Simulation summary

Task: estimate the HSE06 on r²SCAN geometries result for Mo interstitial in carbon-doped oxide (SiCOH) with CH3:Si = 2:3 (total charge +2, E_F halfway between the band edges, sample mean over cells with the metal at each cell's lowest-energy site) (remark: not checked against measurements; the glass is a bond-switching model).
Answer: solution energy with a gas-phase Mo atom as reference -0.27 eV

Task: estimate the r2SCAN result for an O vacancy holding two H (charge +1; as two H on metals; the missing O was bonded to 4 Zn; nearest metals Zn at 1.8 Å, Zn at 1.9 Å, Zn at 2.3 Å, Zn at 2.4 Å and Zn at 3.1 Å) in In-Zn-O in the amorphous phase (In:Zn at. ratio 1:5) (remark: not checked against measurements; a learned potential made the glass; the structure isn't a minimum in HSE06; this form is never the stable one in HSE06).
Answer: standard deviation of the full EPR spectrum due to In, Ga and H hyperfine splittings 10.3 mT, standard deviation σ of the entire In, Ga and H hyperfine pattern in ESR after removing the nucleus with the largest contribution 6.1 mT and PR_spin (fraction of cell, ≈150 atoms) 0.085

Q: What does r²SCAN+rVV10 give for the hydroxylated monoclinic HfO2(-111) surface bearing 2.3 terminal OH/nm² and 2.3 bridging OH/nm², after 1.5 OH/nm² were substituted by Cl (A = 1.31 nm² per surface cell) (remark: from a provisional projection)?
A: The mean ICOHP in the starting surface of the hafnium–oxygen back bonds that remain intact, surface Hf subsequently bonded to 1 added Cl is -4.13 eV and the post-modification mean ICOHP of surviving back bonds to O at surface Hf bonded to 1 added Cl is -4.36 eV.

Task: estimate the PBEsol result for the Σ3 (112) symmetric tilt grain boundary about the [1-10] axis in CsCl-type NiAl, with Co substituting for Ni (solute coverage of 1.24 nm⁻²) (remark: the solute's site lies off the boundary plane; the functionals differ on the solute's moment).
Answer: local magnetic moment on the Co solute 0.00 μB

Q: What does DD-PBE0 on HSE06 geometries give for N on O's site in bixbyite In2O3 (Ia-3) (charge +3, spin 1, about C1 symmetry, nucleus: In with 5 O at 2.09 to 2.17 Å, 2.58 Å from the atom with the most spin)?
A: The C_Q(¹¹⁵In) is 210 MHz and the Voronoi atomic spin population ρ is 0.013 electrons.

Q: What does a collision-limit estimate on CCSD(T)//PBE0-D3(BJ) give for the gas-phase reaction MoCl(NH2)4 → Mo(NH2)4 + Cl (remark: not checked against measurements)?
A: The upper limit of log10 k∞ (k∞ in s⁻¹) at 200 °C is -20.6, the upper limit of log10 k∞ (k∞ in s⁻¹) at 300 °C is -14.3 and the upper limit of log10 k∞ (k∞ in s⁻¹) at 400 °C is -9.9.

Q: What does harmonic transition-state theory on r²SCAN+rVV10//rev-vdW-DF2 give for splitting of chemisorbed HF into fluorine and hydrogen adatoms on Rh(111) pre-covered by fluorine at 13.9 atoms/nm² (lateral cell area: 1.01 nm²) (remark: the same calculation in rev-vdW-DF2 missed its lab check on clean surfaces' barriers; an adsorbed state may be short-lived; the slab's lower magnetic state isn't used)?
A: The log₁₀ of the forward rate constant k_f (s⁻¹) at 200 °C is -9.1, the log₁₀ of the forward rate constant k_f (s⁻¹) at 300 °C is -5.4 and the log₁₀ of the forward rate constant k_f (s⁻¹) at 400 °C is -2.8.

Q: What does r2SCAN give for an O atom (bonded to 1 In and 2 Ga; 3.15 Å from the defect) at an O vacancy holding one H (charge -1; as H on metal; the missing O was bonded to 2 Ga and 2 Zn; nearest metals Ga at 1.8 Å, Zn at 2.5 Å, Ga at 2.9 Å, In at 3.3 Å and Zn at 3.5 Å) in underdense amorphous InGaZnO4 of density 5.24 g/cm³ (remark: such values missed their lab check; a learned potential made the glass; it may ionize in a larger cell; metals trap two of the electrons, and in HSE06 such forms are almost never as stable as charge +1; includes a lasting rearrangement of the glass)?
A: The ¹⁷O quadrupole coupling constant (C_Q) is 5.20 MHz and the EFG asymmetry parameter η is 0.38.

Q: What does ωB97M-V//ωB97X-D3(BJ) give for the gas-phase dissociation ClO2F⁺ (in loosely held pieces) → ClOF + O⁺ (remark: not checked against measurements)?
A: The E_diss at 0 K is 4.27 eV.

Q: What does HSE06 give for a Si vacancy near the interface of SiO2 on the polar faces of 4H-SiC (6.4 Å into the 4H-SiC from interface 2, the C face, (000-1), of 4H-SiC against SiO2, at a site bonded to 4 C) (remark: one site in one model; the defect moves or rebonds away from this site)?
A: The M_tot (spin) for charge state +1 is 1 μB, the d_min(C–C) across the vacancy, q = +1 is 1.55 Å and the max. Hirshfeld spin per atom (C, q = +1) is 0.47 μB.

Task: estimate the r2SCAN result for interstitial H near the a-Al2O3/a-SiO2 interface (distance to interface 2 = 0.3 Å, in a-SiO2, CN(O) = 1 at q = +1, CN(Al) = 1 at q = -1) (remark: one site in one model; shallow levels aren't counted; its depth differs with its charge).
Answer: stable charge state at the VBM of amorphous Al2O3 1 e and equilibrium defect charge in the n-type limit, E_F = E_C of amorphous Al2O3 -1 e

Q: What does ωB97M-V//r²SCAN+rVV10 give for the reaction Ga(hfac)* + 2 F* → Ga vacancy + GaF2(hfac)(g) at a top Ga atom (originally bonded to 5 F) on GaF3(01-12) at its fivefold site (2.01 nm² cell) (remark: not checked against measurements)?
A: The ΔE_des of the etch product is 4.72 eV.